First-principles data

- LaY2ScP4 (#74), Imma order with 46% unlike pairs: PET-OMat-S (machine-learned potential) mean atomic volume 23.1 Å^3/atom
- C40 NbSi2 (P6222), +1.5% biaxial strain in the (10-10) plane: GGA-PBEsol D(E) averaged from about 0.2 eV below to about 0.2 eV above EF 0.411 states/eV per atom, ΔE vs. the undeformed cell 8.984 meV/atom, mean in-plane stress (negative in compression) 6.679 GPa
- C6H12N2S4 (#2), at 1 GPa: HISS calculated direct gap Eg,dir 1.479 eV
- Nb6CuP2 (P-62m): GGA-PBEsol (remark: without LO-TO splitting) top zone-centre optical mode 367 cm⁻¹
- silver selenide (#224): r²SCAN C11 41.19 GPa, C12 41.94 GPa, C44 -1.56 GPa
- Cs2CaMn2Te4 (#12): PET-OMat-S (machine-learned potential) (remark: not the ground state) mean atomic volume 38.0 Å^3/atom
- Zr5Te4 (#87), +1.6% biaxial strain in the (001) plane, other dimensions held: vdW-DF-C09 D(E) averaged from about 0.2 eV below to about 0.2 eV above EF 0.666 states/eV per atom
- Gd4PdO7 (#12): optPBE-vdW largest local magnetic moment (spin contribution) 6.762 μ_B